cubic zinc-blende AlN with 16.7% of the cations substituted by Be and 16.7% by Ti, zero stress, one Al$_{32}$Be$_{8}$Ti$_{8}$N$_{48}$ special quasirandom structure (SQS) by r2SCAN+rVV10 → mean q$_{B}$(Al) 2.49 e, mean q$_{B}$(Ti) 2.02 e, mean q$_{B}$(Be) 1.73 e, mean q$_{B}$(N) -2.28 e
In-Ga-Zn oxide (amorphous, 1:4:1 metal atomic ratio), O atom (bonded to 1 In and 2 Ga; 3.43 Å from the defect) at interstitial H (charge -1; as H on metal; nearest metals In at 1.9 Å, In at 2.1 Å, Ga at 2.8 Å, In at 3.0 Å and Ga at 3.0 Å) by HSE06 on r2SCAN geometries (remark: such values missed their lab check; a learned potential made the glass; usually not the lowest form at this charge) → nuclear quadrupole coupling constant C_Q of ¹⁷O 5.28 MHz
α-cristobalite SiO2(101) with 4.9 single silanols per nm², band of the symmetric Hf-O stretch of O bonded to C and Hf (mixed with the O-C stretch of CH3 bonded to O; one mode per cell) at the reacting site after the step O-Hf(OMe)3* + H2S → O-Hf(OMe)2(SH)* + MeOH (earlier: Hf(OMe)4 monomer binds at O-H and loses OMe as MeOH), 1.6 nm² cell by PBEsol (remark: the product may have lower forms) → average bond length for the stretching mode 1.921 Å
gas-phase ligand exchange Sc(Me-amd)Cp2 + SiH3N(CH3)2 → Sc(N(CH3)2)Cp2 + SiH3N(C(CH3)(NCH3))(CH3), Me-amd: N,N'-dimethylacetamidinate by r2SCAN-D4//ωB97X-D3(BJ) (remark: not checked against measurements) → TS enthalpy at 298 K relative to separated reactants (singlet pathway, step 1 of 2) 41.8 kJ mol⁻¹
(CH3)2NNH2 on the (0001) surface of cobalt by r2SCAN+rVV10//rev-vdW-DF2 (remark: the same calculation in rev-vdW-DF2 missed its lab check on binding energies) → harmonic free energy of adsorption at 10 Pa and 200 °C -0.15 eV, harmonic free energy of adsorption at 10 Pa and 300 °C 0.12 eV, harmonic free energy of adsorption at 10 Pa and 400 °C 0.39 eV
cubic Mg$_{3}$CdTe$_{4}$ (space group P-43m, #215), interstitial silver, atomically ordered alloy by r2SCAN+rVV10 with HSE06 band edges (remark: a lower state may be missing; the guest may have taken a host atom's site) → ZPL energy for hole capture by the -1 charge state 2.30 eV, lattice relaxation energy for hole capture by the -1 charge state 0.45 eV, emission linewidth at room temperature for hole capture by the -1 charge state 0.37 eV
hexagonal La2O3 (space group P-3m1), Hf on La's site next to Si on La's site, charge +2, at a 4-fold site of O, C1 but nearly Cs symmetry, local vibrational mode: the highest of 4 found about its light atoms, mainly a stretch of O-Si by HSE06 at r2SCAN's lattice (remark: its lab check passed, but had no case like this) → harmonic frequency ω 891 cm-1
P substituting for Cu at the metastable form of the coincidence interface of Al-terminated θ-CuAl2(001) with Ta-terminated WC-type TaN(0001), one solute atom per 1.08 nm², matched at 3:15 surface cells, rotated by 15°, TaN strained by 0.1% and -3.7% by r2SCAN (remark: not checked against measurements; an idealized interface, with no sites tried inside the TaN; the clean interface may be only metastable; the fracture surfaces are metastable; a lower, rearranged form isn't counted; the host has moments that may be an artifact; the conductor would break within itself first) → free-surface segregation energy from a substitutional site in bulk CuAl$_{2}$ (negative if bound), solute on the CuAl$_{2}$ fracture surface -2.14 eV